Computed values

initially bare monoclinic ZrO2(-111), after replacing 6.8 O per nm² by S, 1.33 nm² cell by r2SCAN+rVV10 (remark: from a provisional projection) → mean S-Zr ICOHP (added S bonded to 3 Zr) -3.62 eV, mean S-Zr bond order ICOBI (added S bonded to 3 Zr) 0.67